Calculated properties

- reaction of H₃O⁺(aq) with the Y₂O₃ model cluster Y(OH)F(H₂O)-OY(OH)₂(H₂O) that hydrolyzes the Y–O bond, 3 further explicit waters, etchant at 1 mol/L, hydrolysis: ωB97M-V/SMD//B3LYP-D4 (remark: this method missed its lab check; includes the metal's uptake of water; the metal may hold too few waters; forms with a further bridge, which can be much lower, were left out) relative Gibbs energy of the pre-reactive complex (25 °C, separated reactants as zero) -142.9 kJ/mol, relative Gibbs free energy of the Y–O cleavage TS at 25 °C (separated reactants = 0) -92.2 kJ/mol, G(product complex) − G(separated reactants) at 25 °C -105.6 kJ/mol
- rupture of the In-N linkage in the In(NH₂)₂(NH₃)-NHIn(NH₂)₂(NH₃) cluster (a model of InN) by H₂O₂ with its O-O bond intact, in water, 3 further explicit waters, etchant at 1 mol/L, a path on which the metal first binds the new group: ωB97M-V/C-PCM//B3LYP-D4 (remark: this method missed its lab check; includes the metal's uptake of water; the metal may hold too few waters; forms with a further bridge, which can be much lower, were left out) relative Gibbs energy of the pre-reactive complex (25 °C, separated reactants as zero) -168.1 kJ/mol, G_rel of the 1st TS (forming In–O bond, 25 °C, zero at separated reactants) -154.1 kJ/mol, ΔG(INT) relative to isolated reactants (bond unbroken, new metal-bound group other than H₂O, T = 25 °C) -189.0 kJ/mol, ΔG_TS2 relative to the free reactants (In-N breaking, T = 25 °C) -140.2 kJ/mol, G(product complex) − G(separated reactants) at 25 °C -166.5 kJ/mol
- hydrolysis of the In–N bond in the InN cluster model In(NH₂)₂(NH₃)-NHIn(NH₂)₂(NH₃) by H2O in aqueous solution, 3 further explicit waters, in pure water, hydrolysis: ωB97M-V/SMD//B3LYP-D4 (remark: this method missed its lab check; includes the metal's uptake of water; the metal may hold too few waters; forms with a further bridge, which can be much lower, were left out) relative Gibbs energy of the pre-reactive complex (25 °C, separated reactants as zero) -196.6 kJ/mol, relative Gibbs free energy of the In–N cleavage TS at 25 °C (separated reactants = 0) -153.9 kJ/mol, G(product complex) − G(separated reactants) at 25 °C -168.3 kJ/mol
- solution-phase (water) cleavage of Ge-H in cluster Ge(SiH₃)₃-H representing SiGe, by H2O aided by H₃PO₄, 3 further explicit waters, etchant at 1 mol/L, direct path with no adduct: PBE0-D3(BJ)/SMD//B3LYP-D4 (remark: this method missed its lab check) relative Gibbs energy of the pre-reactive complex (25 °C, separated reactants as zero) 31.7 kJ/mol, relative Gibbs free energy of the TS for Ge–O formation, Ge–H cleavage and H transfer at 25 °C (separated reactants = 0) 147.5 kJ/mol, G(product complex) − G(separated reactants) at 25 °C 42.9 kJ/mol
- reaction of H₃O⁺(aq) with the CdSe model cluster Cd(OH)(H₂O)₂-SeH that hydrolyzes the Cd–Se bond, 3 further explicit waters, etchant at 1 mol/L, hydrolysis: LC-ωPBE-D3(BJ)/SMD//B3LYP-D4 (remark: this method missed its lab check; includes the metal's uptake of water; the metal may hold too few waters) relative Gibbs energy of the pre-reactive complex (25 °C, separated reactants as zero) -46.8 kJ/mol, G(product complex) − G(separated reactants) at 25 °C -8.4 kJ/mol
- cleavage of the Ge–Si bond by aqueous OH⁻ in the GeH₂(SiH₃)-SiH₃ cluster model of SiGe, 4 further explicit waters, etchant at 1 mol/L, direct path with no adduct: PBE0-D3(BJ)/SMD//B3LYP-D4 (remark: this method missed its lab check) relative Gibbs energy of the pre-reactive complex (25 °C, separated reactants as zero) 30.1 kJ/mol, Gibbs free energy of the intermediate (bond cleaved, new group on the central atom) relative to the separated reactants at 25 °C 107.7 kJ/mol, ΔG‡(TS2, H transfer) measured from the separated reactants at 25 °C 117.4 kJ/mol, G(product complex) − G(separated reactants) at 25 °C 36.5 kJ/mol
- aqueous H₃PO₄ attack breaking the Si-O bond of Si(C₆H₅)(OH)₂-OSiH₃ (cluster model of a low-k dielectric film or a silane monolayer), 3 further explicit waters, etchant at 1 mol/L, associative path: PBE0-D3(BJ)/SMD//B3LYP-D4 (remark: this method missed its lab check) relative Gibbs energy of the pre-reactive complex (25 °C, separated reactants as zero) 9.3 kJ/mol, G_rel of the 1st intermediate (adduct, T = 25 °C, referenced to separated reactants) 50.9 kJ/mol, ΔG‡(TS2, H transfer) measured from the separated reactants at 25 °C 62.2 kJ/mol, G_rel of intermediate 2 (adduct, 25 °C, reference: reactants at infinite separation) 59.6 kJ/mol, TS3 free energy vs. free reactants (Si-O bond rupture, 25 °C) 67.0 kJ/mol, G(product complex) − G(separated reactants) at 25 °C 13.4 kJ/mol
- Si(CH₃)(OH)₂–OSiH₃ + HF₂⁻(aq) (Si–O cleavage, low-k SiCOH cluster model), 6 further explicit waters, etchant at 1 mol/L, associative path: r²SCAN-D4/SMD//B3LYP-D4 (remark: this method missed its lab check) relative Gibbs energy of the pre-reactive complex (25 °C, separated reactants as zero) 11.4 kJ/mol, G_rel of the 1st TS (forming Si–F bond, 25 °C, zero at separated reactants) 58.2 kJ/mol, ΔGIM relative to the sum of the isolated reactants (adduct intermediate, T = 25 °C) 42.9 kJ/mol, ΔG_TS2 (Si-O breaking + H transfer, T = 25 °C, relative to the free reactants) 50.6 kJ/mol, G(product complex) − G(separated reactants) at 25 °C 6.3 kJ/mol
- the aqueous cleavage of the Ge-Ge bond of Ge(GeH3)2(OH)-GeH3 (a cluster model of germanium) by HF2⁻ with NH4⁺, 3 further explicit waters, etchant at 1 mol/L, its parts already together, direct path with no adduct: LC-ωPBE-D3(BJ)/SMD//B3LYP-D4 (remark: this method missed its lab check) relative Gibbs energy of the pre-reactive complex (25 °C, separated reactants as zero) 15.1 kJ/mol, Gibbs energy change ΔG at 25 °C on going from the separate reactants to the first transition state (in which Ge–F forms, Ge–Ge breaks and H is transferred) 147.1 kJ/mol, Gibbs free energy of the intermediate (bond cleaved, new group on the central atom) relative to the separated reactants at 25 °C 134.5 kJ/mol, ΔG(separated reactants → TS2) at 25 °C with 2 H transfers in TS2 140.3 kJ/mol, G(product complex) − G(separated reactants) at 25 °C 15.5 kJ/mol
- aqueous oxidation of the Si-H bond of Si-H on the dimer of a nine-atom cage cut from Si(100) and capped with H (a cluster model of silicon) by H2O2 with NH3, 3 further explicit waters, etchant at 1 mol/L, its parts already together, multistep oxidation: ωB97M-V/C-PCM//B3LYP-D4 (remark: this method missed its lab check) relative Gibbs energy of the pre-reactive complex (25 °C, separated reactants as zero) 31.9 kJ/mol, G_rel of the 1st TS (forming Si–O bond, 25 °C, zero at separated reactants) 70.5 kJ/mol, ΔGIM relative to the sum of the isolated reactants (adduct intermediate, T = 25 °C) 60.5 kJ/mol, G(product complex) − G(separated reactants) at 25 °C -375.0 kJ/mol
- Si-Si bond-breaking attack of NH₂O⁻(aq) on the SiH₂F-SiH₃ cluster model of silicon, 3 further explicit waters, etchant at 1 mol/L, associative path: LC-ωPBE-D3(BJ)/SMD//B3LYP-D4 (remark: this method missed its lab check) relative Gibbs energy of the pre-reactive complex (25 °C, separated reactants as zero) 24.2 kJ/mol, G_rel of the 1st intermediate (adduct, T = 25 °C, referenced to separated reactants) -24.0 kJ/mol, Gibbs energy at 25 °C of the second transition state, where the silicon–oxygen bond forms, referenced to infinitely separated reactants 17.6 kJ/mol, G_rel of intermediate 2 (adduct, 25 °C, reference: reactants at infinite separation) 8.1 kJ/mol, Gibbs energy of the third transition state relative to the separated reactants, Si-Si breaks, 25 °C 27.0 kJ/mol, INT3 free energy at 25 °C referenced to infinitely separated reactants (after bond scission, with a new group on the reaction center) -11.6 kJ/mol
- Si–H bond cleavage in the silicon cluster model Si(SiH₃)₃-H by HF₂⁻ in aqueous solution, 6 further explicit waters, etchant at 1 mol/L, associative path: ωB97M-V/SMD//B3LYP-D4 (remark: this method missed its lab check) relative Gibbs energy of the pre-reactive complex (25 °C, separated reactants as zero) 28.7 kJ/mol, G_rel of the 1st TS (forming Si–F bond, 25 °C, zero at separated reactants) 81.9 kJ/mol, ΔGIM relative to the sum of the isolated reactants (adduct intermediate, T = 25 °C) 68.1 kJ/mol, relative Gibbs free energy of transition state 2 at 25 °C (Si–H bond cleavage plus 2 H transfers, separated reactants = 0) 104.4 kJ/mol, G(product complex) − G(separated reactants) at 25 °C -28.9 kJ/mol
- aqueous F⁻ attack on the Si-H bond of SiH₂(SiH₃)-H, a cluster model of silicon, in the presence of NH₄⁺, 3 further explicit waters, etchant at 1 mol/L, its parts already together, associative path: ωB97M-V/C-PCM//B3LYP-D4 (remark: this method missed its lab check) relative Gibbs energy of the pre-reactive complex (25 °C, separated reactants as zero) 37.9 kJ/mol, G_rel of the 1st TS (forming Si–F bond, 25 °C, zero at separated reactants) 63.8 kJ/mol, ΔGIM relative to the sum of the isolated reactants (adduct intermediate, T = 25 °C) 59.2 kJ/mol, ΔG‡ of TS2 (Si–H scission with H transfer, 25 °C) measured from the separated reactants 90.7 kJ/mol, G(product complex) − G(separated reactants) at 25 °C -24.0 kJ/mol
- reaction in which HF cleaves the Ge–N bond of GeF₃-NH₂, a model fragment of an oxidised germanium nitride surface, in an aqueous medium, 3 further explicit waters, etchant at 1 mol/L, associative path: ωB97M-V/C-PCM//B3LYP-D4 (remark: this method missed its lab check) relative Gibbs energy of the pre-reactive complex (25 °C, separated reactants as zero) 35.2 kJ/mol, G_rel of the 1st intermediate (adduct, T = 25 °C, referenced to separated reactants) -14.4 kJ/mol, ΔG(separated reactants → TS2) at 25 °C with 2 H transfers in TS2 -11.9 kJ/mol, G_rel of intermediate 2 (adduct, 25 °C, reference: reactants at infinite separation) -48.9 kJ/mol, Gibbs free energy of TS3 (Ge-O bond formation) relative to the separated reactants at 25 °C -39.7 kJ/mol, Gibbs free energy change for forming the third intermediate (adduct) from the isolated reactants at 25 °C -102.0 kJ/mol
- Si-N cleavage reaction in silicon nitride wet etching by aqueous OH⁻ (model cluster SiF₃-NHSiH₃), 4 further explicit waters, etchant at 1 mol/L, associative path: ωB97M-V/C-PCM//B3LYP-D4 (remark: this method missed its lab check) relative Gibbs energy of the pre-reactive complex (25 °C, separated reactants as zero) 5.5 kJ/mol, G_rel of the 1st intermediate (adduct, T = 25 °C, referenced to separated reactants) -75.9 kJ/mol, ΔG‡(TS2, H transfer) measured from the separated reactants at 25 °C -17.6 kJ/mol, G_rel of intermediate 2 (adduct, 25 °C, reference: reactants at infinite separation) -25.3 kJ/mol, Gibbs free energy change for forming the third intermediate (adduct) from the isolated reactants at 25 °C -36.5 kJ/mol, G(product complex) − G(separated reactants) at 25 °C -94.4 kJ/mol
- cleavage of the Ti–O bond by aqueous HF₂⁻ in the Ti(OH)F₂-OTi(OH)₃ cluster model of TiO₂, 3 further explicit waters, etchant at 1 mol/L, a path on which the metal first binds the new group: r²SCAN-D4/SMD//B3LYP-D4 (remark: this method missed its lab check; includes the metal's uptake of water; the metal may hold too few waters; forms with a further bridge, which can be much lower, were left out) relative Gibbs energy of the pre-reactive complex (25 °C, separated reactants as zero) -42.9 kJ/mol, ΔG‡(TS1) vs. separated reactants (Ti–F formation + H transfer, 25 °C) -17.3 kJ/mol, free-energy difference at 25 °C (first intermediate, with the bond intact and a non-water entering group attached to the metal, minus separated reactants) -66.7 kJ/mol, Gibbs energy at 25 °C of the second transition state, where the titanium–fluorine bond forms, referenced to infinitely separated reactants -38.7 kJ/mol, ΔG of the second intermediate vs. separated reactants (bond intact, new ligand other than H2O on the metal, 25 °C) -92.6 kJ/mol, Gibbs free energy of TS3 (2 H transfers) relative to the separated reactants at 25 °C -35.1 kJ/mol